DFT results

wurtzite GaN in P63mc, As on N's site next to interstitial F, charge 0, spin 1/2, about Cs symmetry, nucleus: Ga with 3 N at 1.93 to 1.95 Å, 1 F at 2.15 Å and 1 As at 2.40 Å, 2.4 Å from the atom with the most spin by DD-PBE0 on HSE06 geometries (remark: this charge is never the stable one) => C_Q(⁶⁹Ga) 38.4 MHz, spin density integrated over the atom's Voronoi cell 0.052 electrons
beta-gallium sesquioxide, C-Be pair (C_O–Be_Ga), charge 0, spin 1/2, on the Ga site with 4 O at a mean 1.84 Å and the O site with 3 Ga at a mean 1.87 Å, about C1 symmetry, nucleus: Ga with 4 O at 1.83 to 1.87 Å, 4.75 Å from the atom with the most spin by hybrid DFT (HSE06) (remark: this charge is never the stable one) => C_Q(⁶⁹Ga) 19.6 MHz, quadrupolar asymmetry parameter η_Q 0.18, spin density integrated over the atom's Voronoi cell 0.002 electrons, s contribution to the site's PAW-sphere spin magnetisation 0.001 electrons, l = 1 component of the spin population in the atom's PAW sphere 0.002 electrons, d-projected spin magnetization within the atom's PAW sphere 0.001 electrons